Computed values

single adatom of Ag at a step of type A (square microfacet) on Pd(111) by transition-state theory on RPBE with PBEsol's prefactor (remark: the same calculation in r2SCAN+rVV10 missed its lab check on barriers; the slab's magnetism may be an artefact; the prefactor is assumed, and may be tenfold off) => exchange-mediated step-descent rate per path, 25 °C 79 s⁻¹, exchange-mediated step-descent rate per path, 100 °C 9100 s⁻¹, exchange-mediated step-descent rate per path, 250 °C 2e+06 s⁻¹, exchange-mediated step-descent rate per path, 400 °C 4.1e+07 s⁻¹